Calculated properties

ωB97M-V//ωB97X-D3(BJ) gives the gas-phase ion-pair formation e⁻ + SiMe3(OPh) → SiMe2(OPh)⁺ + CH3⁻ + e⁻ (remark: not checked against measurements) a thermochemical onset at 0 K of 9.93 eV.

r2SCAN+rVV10 gives Ru(EtCp)2 adsorbed on bare β-Mo2N(001) (coverage 0.69 per nm², intact) (remark: partly dissociated, with a bond stretched by over 18%; the surface is metastable, as it has a lower form) a shortest Ru(adsorbate)-Mo(surface) bond length of 2.69 Å, a shortest C(adsorbate)-Mo(surface) bond length of 2.23 Å, a shortest Ru(adsorbate)-N(surface) bond length of 2.11 Å, a shortest H(adsorbate)-Mo(surface) bond length of 2.06 Å, a largest Δr(Ru–C) upon adsorption of 1.909 Å and a largest adsorption-induced change in C-C bond length of 0.068 Å.

r2SCAN+rVV10 on rescaled rev-vdW-DF2 geometries predicts that one germanium atom incorporated in delta-phase Ni₂Si at the silicon lattice site 3.1 Å below the (100) surface terminated by nickel (indexed with b < a < c) (remark: the same calculation in rev-vdW-DF2 missed its lab check on pure metals; the clean slab may be magnetic) has an E_sub (Ge replacing Si, solid Ge and Si as references) of 0.80 eV.

harmonic transition-state theory on RPBE//rev-vdW-DF2 gives Hf(NH₃)I₃(ad) → Hf(NH₂)(HI)I₂(ad) on HfN(100) (Hf/N-terminated) (remark: the program warned about an electronic state) a decadic logarithm of the forward rate coefficient in s⁻¹ at 200 °C of -1.4, a decadic logarithm of the forward rate coefficient in s⁻¹ at 300 °C of 1.2, a decadic logarithm of the forward rate coefficient in s⁻¹ at 400 °C of 2.9 and a log10(k_−1/s⁻¹), reverse step, T = 300 °C of 7.9.

optB88-vdW//r2SCAN+rVV10 predicts that the reaction MoCl5 → MoCl4* + Cl* at a full inhibitor layer of acetic acid (bound by AcOH → C2H3O2* + ½ H2; 7.4 per nm²), less one molecule per cell, on bare W(110) (1.48 nm² cell) (remark: not checked against measurements; the inhibitors move aside, over an unknown barrier) has an E_TS relative to the separated reactants of -0.56 eV and a ΔE_TS, inhibited minus uninhibited surface, each at its best site of 5.43 eV.

RPBE + defect scattering theory predicts that the point defect Pᵢ in RhSi in Pnma (remark: not checked against measurements; only the initial slope, as a whole at.% may add far less; a host atom left its site as it relaxed; may depend on the cell's size; may not be converged with the cell's size) has a direction-averaged residual resistivity per atomic percent in the dilute limit of 221 μΩ cm per at.%.

r2SCAN with semicore states predicts that a Ga atom (bonded to 5 O at 1.87 to 2.22 Å) in amorphous InGaZnO4 of low density (5.24 g/cm³) (defect-free, quenched sample 6) (remark: such values missed their lab check; a learned potential made the glass) has a NQCC C_Q for Ga-71 of -23.3 MHz.

RPBE//rev-vdW-DF2 gives the reaction H2* + F* → HF* + H* on Si-terminated hexagonal MoSi2(10-11) (remark: not checked against measurements) a ΔE of reaction with adsorbates at infinite separation of 0.58 eV.